DFT results

When the etch step (*Si)3Si• + FNO(g) → (*Si)3SiF + NO(g) (the dangling bond taking F from FNO) on Si(111), with one H on each top Si atom (1.15 nm² cell) is calculated with r2SCAN+rVV10 (remark: not checked against measurements), the energy of adsorption before reaction (negative = favourable) is -1.33 eV. We ran DFT (PBEsol) on HfO2 in the tetragonal P42/nmc structure with Al replacing 6.25% of the cations, charge-balanced by vacancies on 1.56% of the O sites (film constrained in plane to the (001) net of the polar phase, biaxially strained by -2%, own lowest-energy orientation, alloy modeled by one Hf30Al2O63 SQS) (remark: the same calculation in r2SCAN+rVV10 missed its lab check; the tetragonal cell is distorted, and is tetragonal only on average) and found that its ΔE relative to the polar Pca2_1 film is 16.0 meV per formula unit. We ran LAK on r2SCAN geometries on an O atom (bonded to 2 In and 1 Zn; to 2 In, 1 Ga and 1 Zn without the defect; 1.75 Å from the defect) at an O vacancy (charge 0; the missing O was bonded to 3 In and 1 Zn; nearest metals In at 1.7 Å, In at 1.9 Å, Zn at 2.2 Å, In at 2.7 Å and In at 3.5 Å) in amorphous multicomponent oxide with In, Ga and Zn cations in a mole ratio of 5:1:3 (remark: such values missed their lab check; a learned potential made the glass) and found that its ¹⁷O quadrupole coupling C_Q (eQV_zz/h) is 2.83 MHz. When the reaction O-H* + Ru(EtCp)(NC4H4) → O-Ru(EtCp)* + pyrrole (Ru(EtCp)(NC4H4) = (ethylcyclopentadienyl)(pyrrolyl)ruthenium) on a-HfO2 with an OH site density of 6.7 sites/nm² (surface cell area 1.19 nm²) is calculated with r2SCAN+rVV10 (remark: one patch of a glass that a learned potential made), the lower bound on the saddle-point imaginary frequency is 52 1/cm and the ΔZPE‡ relative to the separated reactants is 0.03 eV. When a free-standing fluorite (Fm-3m) CeO2(100) slab with 6 cation layers (3 H2O adsorbed on each surface per 29 Å² cell) is calculated with r2SCAN+rVV10 (remark: not checked against measurements; some molecules are loosely bound and turn easily; sensitive to the arrangement of H), the Δd_1,2/d_bulk (cation layers counted from the higher-vacuum-level face) is 0.0 %, the Δd_2,3/d_bulk (cation layers counted from the higher-vacuum-level face) is 0.0 %, the Δd_3,4/d_bulk (cation layers counted from the higher-vacuum-level face) is 0.0 %, the Δd_4,5/d_bulk (cation layers counted from the higher-vacuum-level face) is 0.0 % and the Δd_5,6/d_bulk (cation layers counted from the higher-vacuum-level face) is 0.0 %. When layered hexagonal (held flat) Al0.67Sc0.33N with Hf on 6.25% of the cation sites and compensating vacancies on 2.08% of the cation sites (stress-free, one quasi-random Al28Sc16Hf3N48 cell) is calculated with DFT (PBEsol) (remark: not checked against measurements), the energy relative to the wurtzite-type (B4) structure is 18.4 meV per formula unit. When an oxygen–hafnium divacancy (V_O–V_Hf) in hafnon (HfO4Si) (lowest-energy configuration for each charge state) is calculated with hybrid DFT (HSE06) (remark: not checked against measurements), the transition level (0/2-) above E_v is 1.73 eV, the pressure coefficient of the (0/-2) charge transition level with respect to the valence band edge is 11 meV/GPa and the pressure coefficient of E_C − ε(0/-2) is 13 meV/GPa. We ran rev-vdW-DF2//r2SCAN+rVV10 on B2H6 adsorbed on an amorphous Si3N4 surface carrying 4.3 NH2 and 4.3 NH groups per nm² (coverage 0.86 per nm², reacted: 1 of its B on 1 N, rearranged, and in the adsorbate 1 B-H bond opened) (remark: not checked against measurements; one small patch, and a learned potential made the glass; the surface is metastable, as it has a lower form; other products may be lower) and found that its reactive adsorption energy relative to the gas-phase molecule (negative = exothermic) is -0.97 eV. We ran DD-PBE0 on r2SCAN geometries on an extra Al atom in amorphous AlN (charge 0, mean over cells) (remark: not checked against measurements; a learned potential made the glass; charge or spin leaves the guest in some cells; an electronic state is unsure; a lower path may be missing) and found that its E_m (10 Å, from lowest-energy site) is 3.55 eV. We ran DFT (PBEsol) on Mg and Hf co-doped wurtzite AlN (8.33% and 8.33% of cation sites, respectively) (film orientation (0001), +2% biaxial strain, Al40Mg4Hf4N48 simulation cell, one quasi-random structure) (remark: not checked against measurements) and found that its static dielectric tensor component ε_11 = ε_22 at constant strain (3 ∥ c) is 9.19 and its ε_zz (static, z ∥ c) at constant strain is 12.48. When an In atom (bonded to 6 O at 2.09 to 2.48 Å; 3.6 Å into the amorphous InGaZn4O7 from the interface) in a stack of amorphous InGaZn4O7 with an amorphous Al2O3 overlayer is calculated with r2SCAN ΔSCF on HSE06 geometries (remark: atoms' shifts narrowly missed their lab check; one small model of the interface), the In 3d core-electron binding energy shift (ΔCEBE), with the a-InGaZn4O7 interior average set to zero is 0.06 eV. When the gas-phase reaction CHCCHCCHCHO → CHCCCCHCHO + H is calculated with a collision-limit estimate on ωB97M-V//PBE0-D3(BJ) with Lindemann falloff (remark: not checked against measurements), the decadic logarithm of the maximum rate coefficient in s⁻¹ at 300 °C in 100 Pa of N2 is -14.6. We ran r2SCAN+rVV10 on Ta(NtBu)(NEt2)3 adsorbed on Mo(110), with half a layer of O in threefold hollows (2×1) (adsorbed as the whole molecule, 0.55 per square nanometre) and found that its shortest N_ads–Mo_surf bond distance is 2.37 Å, its shortest Ta_ads–O_surf bond distance is 2.29 Å, its largest Ta-N bond length change, adsorbed minus free molecule is 0.214 Å, its largest C-N bond length change, adsorbed minus free molecule is 0.036 Å and its largest C-H bond length change, adsorbed minus free molecule is 0.021 Å. We ran rev-vdW-DF2 on r2SCAN+rVV10 geometries on single Rh atom on freestanding monolayer 1H-MoTe2 with an O_Te substitutional defect in the upper face (remark: the same calculation in r2SCAN+rVV10 missed its lab check) and found that its depth of the deepest binding site below the free-atom energy (positive if bound) is 3.97 eV, its transition-state energy relative to the isolated atom, for passage through the sheet is -2.87 eV, its energy of the lowest-energy site referenced to the adatom on the pristine sheet is -0.60 eV and its energy relative to an adatom on the pristine sheet at the transition state for passing through is 0.51 eV. When H on O's site in Zn2SnO4 (space group P4122) (on the 8d site with 3 Zn + 1 Sn neighbours at a mean 2.04 Å) is calculated with r2SCAN with HSE06 band edges (remark: a further charge may be stable; this method missed its lab check), the highest thermodynamically stable charge state is 1 e and the minimum stable charge state is 0.00 e. We ran LDA on r2SCAN+rVV10 geometries on a shorted capacitor of tetragonal (P4mm) PbZr0.5Ti0.5O3 (001) between Al(001) electrodes (17 cation planes thick, ending in PbO, ordered alloy, fcc Al strained to fit the film, abrupt single-domain model) (remark: the same calculation in r2SCAN+rVV10 missed its lab check; an electrode reconstructed; a band edge may be pinned at the Fermi level; includes any change in the interface's bonding) and found that its electron barrier with polarization pointing away from the electrode minus that with it pointing toward the electrode is 0.60 eV. When the second transition state in the aqueous cleavage of the Si-N bond of Si(OH)3-NHSiH3 (a cluster model of silicon nitride) by water (helped by acetic acid) (3 further explicit waters, etchant at 1 mol/L, associative path; at this point: H transfer) is calculated with B3LYP-D4/C-PCM, the Si-N bond distance (bond to the leaving group) is 2.004 Å and the imaginary frequency (absolute value) is 716 1/cm. We ran rev-vdW-DF2 on Br in place of one Si atom in the top plane of the Mo/Si-terminated tetragonal MoSi2(110) surface (optimized geometry has Br off its nominal site) and found that its z(Br) − z(top atoms of clean surface) is 1.81 Å, its distance of Br from the ideal lattice position is 2.14 Å, its shortest d(Br–Si) is 2.55 Å, its shortest d(Br–Mo) is 2.91 Å, its atoms-in-molecules (AIM) charge of bromine is -0.54 e and its maximum displacement of the host atoms is 0.25 Å. When Si at an Al site of the [001] Σ5 (310) symmetric tilt grain boundary in θ-CuAl2 (substitutional at the most open Al site, one solute per 0.91 nm²) is calculated with DFT (r2SCAN) (remark: not checked against measurements), the energy of the segregated solute minus that of the solute on a substitutional site in bulk CuAl2 is 0.09 eV. We ran ωB97M-V/SMD//B3LYP-D4 with no outer waters on [Ru(NH2OH)(H2O)5]³⁺ dissolved in water (octahedral, doublet, ligand bound by 1 amine N, protonated at O on N; ligand, in any protonation state: hydroxylamine) and found that its Ru–N(amine) Wiberg bond index is 0.48, its min. Ru–O(aqua) Wiberg bond order (WBO) is 0.29 and its max. WBI(Ru–OH2) is 0.41. When gaseous Mo(O)Et (name: ethyloxomolybdenum) is calculated with ωB97X-D3(BJ), the Hirshfeld charge q(Mo) is 0.52 e, the Hirshfeld charge q(O) is -0.39 e, the Hirshfeld charge of the ethyl ligand is -0.12 e, the integrated spin density on the Mo atom (Hirshfeld partitioning) is 2.79, the integrated spin density on the O atom (Hirshfeld partitioning) is 0.05 and the Hirshfeld spin pop. on Et is 0.16. We ran DFT (PBEsol) on wurtzite ZnO with Mg on 33.3% of the cation sites ((0001) film at -2% biaxial strain, one quasi-random Zn32Mg16O48 cell, lowest unconstrained path found for polarization reversal in 48 formula units) (remark: not checked against measurements) and found that its energy barrier for polarization reversal is 59.7 meV per formula unit. We ran r2SCAN+rVV10 on a 6-atom tungsten cluster supported on bare β-Mo2N(001) (adsorbed without reacting with the surface) (remark: this method missed its lab check; rests on an intact structure that is metastable against reacting with the surface; the slab's magnetism may be an artefact) and found that its energy of the heaped or upright form less the flat-lying form is -0.23 eV. When wurtzite GaN with Ca on 8.33% of the cation sites and Si on 8.33% of the cation sites (stress-free, one quasi-random Ga40Ca4Si4N48 cell) is calculated with r2SCAN+rVV10 (remark: not checked against measurements), the piezoelectrically stiffened longitudinal sound velocity along the c axis is 7.91 km s⁻¹.